Task: estimate the HSE06 result for O-site C next to Zr-site Ga in monoclinic zirconium(IV) oxide (space group P2₁/c, #14) (charge +2, spin 1/2, on the O site with 3 Zr at a mean 2.09 Å, about C1 symmetry, nucleus: O with 1 Ga at 1.93 Å and 3 Zr at 2.14 to 2.29 Å, 3.07 Å from the atom with the most spin).
Answer: ¹⁷O isotropic hyperfine coupling constant -11.2 MHz, anisotropic ¹⁷O hyperfine coupling constant b (A∥ = a + 2b) -2.35 MHz, ¹⁷O CQ -2.66 MHz, asymmetry parameter of the electric-field-gradient (EFG) tensor 0.05, Voronoi atomic spin population ρ 0.014 electrons and net s-electron spin within the atom's projector augmented-wave sphere 0.001 electrons

Task: estimate the PBEsol on HSE06 geometries result for Hf-site Al next to interstitial H in o-hafnium(IV) oxide (space group Pca2₁, #29) (charge -1, spin 1/2, about C1 symmetry, nucleus: O with 4 Hf at 2.10 to 2.27 Å, 2.27 Å from the atom with the most spin) (remark: this charge is never the stable one; the electron may be partly the host's own).
Answer: ¹⁷O isotropic hyperfine coupling constant -8.42 MHz, anisotropic ¹⁷O hyperfine coupling constant b (A∥ = a + 2b) -6.12 MHz and Voronoi atomic spin population ρ 0.085 electrons

Task: estimate the PBEsol on HSE06 geometries result for Al-site Ca in alpha-aluminum(III) oxide (space group R3̄c, #167) (charge 0, spin 1/2, about C1 symmetry, nucleus: O with 3 Al at 1.86 to 1.96 Å, 1 O at 2.12 Å and 1 Ca at 2.15 Å, with the most spin).
Answer: ¹⁷O isotropic hyperfine coupling constant -43.8 MHz, anisotropic ¹⁷O hyperfine coupling constant b (A∥ = a + 2b) -61.1 MHz, ¹⁷O CQ -5.00 MHz and Voronoi atomic spin population ρ 0.378 electrons

Task: estimate the PBEsol on HSE06 geometries result for W on Hf's site next to interstitial O in HfZrO4 (space group Pc) (polar orthorhombic phase, Hf and Zr in alternate (001) planes, charge -1, spin 1/2, about C1 symmetry, nucleus: O with 1 W at 1.97 Å, 1 Hf at 2.07 Å and 1 Zr at 2.28 Å, 1.97 Å from the atom with the most spin).
Answer: ¹⁷O isotropic hyperfine coupling constant 3.25 MHz, anisotropic ¹⁷O hyperfine coupling constant b (A∥ = a + 2b) -5.24 MHz, ¹⁷O CQ -2.15 MHz and Voronoi atomic spin population ρ 0.044 electrons